optB88-vdW predicts that a (010) slab of C3 Nb2 Zr1 (#71) (film 9.0 angstroms in thickness) has a work function of 3.83 eV.
rev-vdW-DF2 predicts that a sheet of PtNb2Se6 (C2/m) (2 layers) has a work function of 5.27 eV.
LDA gives a (110) slab of Ge1 Si3 V1 W1 (#99) (film 9.0 angstroms in thickness) a work function of 4.51 eV.
r²SCAN predicts that a (110) slab of Ba5 Ga1 (#123) (film 8.8 angstroms in thickness) has a work function of 2.39 eV.
LDA gives a (101) film of Fe3 Pd1 Pt2 (~10 Å slab cut parallel to the {301} planes of the tetragonal parent structure) a work function of 4.75 eV.
r²SCAN predicts that the (110) surface of Sc3VRu4 (P4/mmm) (10.9 Å film) has a work function of 4.05 eV.
r²SCAN gives the (010) surface of ZrTi5C6 (C2/m) (4.6 Å film) a work function of 4.11 eV.
r²SCAN predicts that a (100) slab of Ca1 Ge1 Pt1 (#44) (film 4.3 angstroms in thickness) (remark: doubtful) has a work function of 3.11 eV.
HISS gives a (010) film of Pt5In (about 8 Å thick ({110} on the underlying cubic axes), with Rh for the outermost Pt) (remark: doubtful) a work function of 4.22 eV.
PBEsol gives the (100) surface of Ir3Cu4Al3 (P2/m) (22.5 Å film) a work function of 4.70 eV.
HSE12 gives the (11-20) surface of BaSrZnAl (R3m) (4.5 Å film) a work function of 2.54 eV.
HISS predicts that a (101) slab of Ag4 La1 Mg5 (#123) (film 9.7 angstroms in thickness) has a work function of 3.54 eV.
LDA gives a (112̄0) slab of Sb1 Sc2 Se1 (#187) (film 3.9 angstroms in thickness) a work function of 4.53 eV.
HISS predicts that a (101̄0) slab of Al2 C1 In1 (#194) (film 8.1 angstroms in thickness) (remark: doubtful: the k-mesh, or the interpolation on it, may be too coarse) has a work function of 3.80 eV.
r²SCAN predicts that a (101̄0) slab of pentacopper silicide (Cu₅Si) (#189) (film 3.8 angstroms in thickness) has a work function of 4.18 eV.
r²SCAN predicts that a (101) film of Cr1 Nb4 Si3 (with a thickness of about 9 Å) has a work function of 4.10 eV.
r²SCAN gives a (0001) slab of Fe6 Ga1 (#166) (film 11.4 angstroms in thickness) a work function of 3.73 eV.
r2SCAN+rVV10 gives a (110) slab of half-Heusler ZrNiBi (film 4.4 angstroms in thickness) a work function of 4.11 eV.
vdW-DF3-opt1 gives a (110) slab of Ru2 V3 (#123) (film 6.3 angstroms in thickness) a work function of 4.87 eV.
PBEsol predicts that the (110) surface of Y2IrIn (P4/mmm) (4.9 Å film) has a work function of 3.36 eV.
HSE06 predicts that a (110) slab of Hf4 Ru5 Y1 (#123) (film 6.9 angstroms in thickness) has a work function of 4.23 eV.
HISS gives a (010) slab of Ge1 Ta1 V1 (#62) (film 3.4 angstroms in thickness) a work function of 4.06 eV.
PBEsol gives a (010) slab of Mg1 Ni2 Zr1 (#38) (film 6.7 angstroms in thickness) a work function of 3.75 eV.
rVV10 predicts that a (100) slab of Ge2 Rh2 U1 (#129) (film 6.2 angstroms in thickness) (remark: not the ground state; doubtful: the cell's symmetry or starting geometry may have kept it from a lower structure) has a work function of 4.27 eV.